Crystal, Symmetry, System, measured, Theory, Remark, Result
Cd2MgO6Zn3, P3m1, -, -, PW91, -, theoretical gap between filled and empty levels 0.147 eV
NbO8Ti2W, Immm, -, -, PBEsol, -, density of states within about 0.4 eV of the Fermi level 0.510 states/eV per atom
CoCuPt2, Pmmm, "neutral point defect V_Cu, 32 atoms per supercell, pure elements as reference", -, PBEsol, -, defect formation energy 1.41 eV
InN4Sc2Y (100), I-4m2, 11.5 Å thick, -, PBEsol, -, theoretical smallest direct gap 0.977 eV
B3GaP4, P-43m, -, -, GFN1-xTB (tight binding), -, theoretical gap between filled and empty levels 0.161 eV
CdHgS4Zn2 (11-20), P3m1, 10.0 Å thick, -, vdW-DF-cx, doubtful: it includes the strain energy of another functional's geometry, surface energy 0.52 J/m2
AgCl (10-10), P6_3mc, 3.6 Å thick, AgCl (Fm-3m): electron affinity = 3 eV, HSE06@PBE, -, electron affinity 3.35 eV
C2HfNb, P4/mmm, "neutral point defect Hf_Nb, 32 atoms/cell", -, PBEsol, -, density of states within about 0.4 eV of the Fermi level 0.266 states/eV per atom
Cd2MgO4Zn, Pm, -, -, r2SCAN, -, mean distance from Zn to its 4 nearest neighbours 1.985 Å; mean distance from Cd to its 4 nearest neighbours 2.206 Å
CeAgCuGe2, I-4m2, "(100) surface, 4.2 Å film", -, PBEsol, doubtful: it includes the strain energy of another functional's geometry, surface energy 1.30 J/m2
Bi2SeSI2, Pmc21, -, -, PBEsol, -, hole mass (harmonic mean over directions) 1.078 m_e
ordered FeS0.5Te0.5, P2_1/m, -, -, PBE+D3(BJ), doubtful, density of states within about 0.2 eV of the Fermi level 0.525 states/eV per atom; spin polarisation near the Fermi level 7.50 %; largest spin moment on one atom 1.797 μB